{"compound": "(041) SmNiZn2 surface", "space_group": "Cmcm, No. 63", "system": "spin-restricted", "method": "r2SCAN meta-GGA", "surface formation energy [J m-2]": 1.28}
{"compound": "Hf5Re4Cu", "space_group": "P4/mmm", "method": "r2SCAN meta-GGA", "G-modulus [GPa]": 75, "Young's modulus [GPa]": 198}